MgIn₁₅Bi₄ (P4/mmm, No. 123) was studied in r²SCAN+rVV10, where its intraband plasma frequency equals 6.02 eV, its rms band velocity at the Fermi level equals 9.49 ×10⁵ m/s, its bulk resistivity × electron mean free path equals 13.7 ×10⁻¹⁶ Ω m², its minimum plasma frequency equals 4.40 eV, its largest principal value of ω_p equals 6.68 eV and its ρλ product along the best axis equals 11.3 ×10⁻¹⁶ Ω m². NaAgCaF₄ (Imma, No. 74) was studied in r2SCAN, where its hole effective mass along the c axis equals 9.7 m₀, its hole effective mass along the a axis equals 11 m₀ and its effective hole mass parallel to b equals 19 m₀. beta-TcCl₃ was studied in r²SCAN+rVV10, where its average Bader charge of Tc equals 1.34 e and its average Bader charge of Cl equals -0.45 e. CaCu2Al10 (Fmmm) was studied in r2SCAN, where its cell volume per atom equals 17 Å³/atom. Tl2CdGeO4 (Pmn21) was studied in r²SCAN+rVV10, where its valence band DOS mass equals 1.1 m₀, its effective density of states at the valence band edge at 300 K equals 3e+19 cm^-3 and its energy separation between the two highest valence bands equals 0.78 eV. EuY₃V₄O₁₆ (C222, No. 21) was studied in r2SCAN, where its closest V–O contact distance equals 1.71 angstrom, its closest Y–O contact distance equals 2.30 angstrom and its closest Eu–O contact distance equals 2.35 angstrom. Within r2SCAN, La₂CoCuC (P4/mmm, No. 123) is found to have a closest Co–C contact distance of 1.81 angstrom, a closest La–C contact distance of 2.66 angstrom and a closest La–Cu contact distance of 3.22 angstrom. Within r2SCAN, TiIrZn (Cmcm, No. 63) is found to have an average Bader charge of Ti of 1.54 e, an average Bader charge of Ir of -1.72 e and an average Bader charge of Zn of 0.18 e. Within r²SCAN+U, MgMnO₃ (Pnma, No. 62) is found to have a DOS effective mass m_d* of the conduction band of 1.1 m₀, an effective conduction band density of states (300 K) of 3e+19 cm^-3, an E(next same-spin CB) − E(lowest CB) of 0.55 eV, a hole eff. mass of 2.0 m₀, a valence band DOS mass of 2.8 m₀ and an effective density of states at the valence band edge at 300 K of 1.2e+20 cm^-3. CsRbSnI₄ (I4mm, No. 107) was studied in r²SCAN + spin-orbit coupling, where its spin-orbit-induced spin splitting in the valence band equals 2 meV, its k-linear spin-splitting coefficient of the valence band equals 0.34 eV Å, its spin-splitting energy ΔE (CB) equals 2 meV and its k-linear conduction-band spin-splitting coefficient equals 0.33 eV Å. SnO₂Se₂Cl₈ (C2/c, No. 15) was studied in r²SCAN+rVV10, where its closest O–Se contact distance equals 1.67 angstrom, its closest Sn–O contact distance equals 2.16 angstrom, its closest Se–Cl contact distance equals 2.17 angstrom and its closest Sn–Cl contact distance equals 2.38 angstrom. Sc₄AuC₂As (P6̄m2, No. 187) was studied in r2SCAN, where its μ_0M equals 0.025 T and its spin polarization at the Fermi level equals 51 %. Within HSE06, Ba₄Pb₂Zn₄B₁₄O₃₁ (P1, No. 1) is found to have a theoretical bandgap energy of 4.9 eV. Zr₄PdGe (P4/mcc, No. 124) was studied in r2SCAN, where its 4d-projected electron count per Zr site in the occupied bands equals 3.0, its occupied Zr 4d band centre relative to E_F equals -1.55 eV, its 4d-projected electron count per Pd site in the occupied bands equals 9.2, its occupied Pd 4d band centre relative to E_F equals -4.01 eV, its 4s-projected electron count per Ge site in the occupied bands equals 1.3 and its occupied Ge 4s band centre relative to E_F equals -9.00 eV. La₄Ru₃ (C2/m, No. 12) was studied in r2SCAN, where its PDOS(E_F) of lanthanum 5d orbitals per eV per atom of La equals 0.37, its PDOS(E_F) of lanthanum 4f orbitals per eV per atom of La equals 0.050 and its PDOS(E_F) of ruthenium 4d orbitals per eV per atom of Ru equals 0.46. La₂Ir₃AuAs₄ (P4̄m2, No. 115) was studied in r2SCAN, where its mean La Bader volume equals 20.8 Å3, its mean Ir Bader volume equals 21.0 Å3, its mean Au Bader volume equals 20.5 Å3 and its mean As Bader volume equals 17.2 Å3. Within r2SCAN, Sn₃W(PO₄)₆ (R3, No. 146) is found to have a mean Sn Bader volume of 9.3 Å3, a mean W Bader volume of 8.6 Å3, a mean P Bader volume of 2.7 Å3 and a mean O Bader volume of 16.2 Å3. Within r2SCAN, SrCaSn₆ (R3̄m, No. 166) is found to have a theoretical E_g^SOC of 0.00 eV. Within r2SCAN, Y₂NiAl₈ (P4/mmm, No. 123) is found to have an unscreened plasma energy of the conduction electrons of 4.94 eV, a minimum Drude plasma frequency over polarization directions of 3.05 eV, a lowest plasmon energy of 15.49 eV, an absorptance averaged over the solar spectrum in the opaque limit of 42 %, a visible light transmittance of a 10 nm film of 16 % and a width of the photon-energy range with hyperbolic dispersion of 0.00 eV. In₁₂Ga₆Bi (P1̄, No. 2) was studied in r2SCAN, where its average Bader charge of In equals 0.12 e, its average Bader charge of Ga equals -0.18 e and its average Bader charge of Bi equals -0.36 e. Cu6Zn3Sn3Se4S8 (Cm) was studied in r2SCAN, where its rate of change of the band gap with pressure equals 35.9 meV/GPa, its theoretical volume deformation potential of the band gap a_V equals -2.60 eV, its theoretical direct-gap volume deformation potential a_V equals -2.60 eV and its bulk modulus B equals 72.6 GPa. Sr₂ScO₃Br (P4/nmm, No. 129) was studied in r²SCAN+rVV10, where its principal EFG component V_zz at the Sc site equals 5.56 ×10²¹ V/m², its EFG asymmetry parameter η at the Sc site equals 0.00, its magnitude of the Sc quadrupole coupling constant equals 29.6 MHz, its maximum scandium nuclear quadrupole resonance (NQR) frequency equals 6.34 MHz, its principal EFG component V_zz at the Br site equals 1.73 ×10²¹ V/m² and its EFG asymmetry parameter η at the Br site equals 0.00. Tl₂Cu(SeO₃)₂ (C2/m, No. 12) was studied in r²SCAN+rVV10, where its electron m* (∥ b) equals 3.7 m₀ and its electron effective mass m_e* at 16° from the (001) normal equals 18 m₀. Ca5GeSb2 (Pnma) was studied in r²SCAN+rVV10, where its magnitude of the Sb quadrupole coupling constant equals 62.6 MHz and its maximum antimony nuclear quadrupole resonance (NQR) frequency equals 17.5 MHz.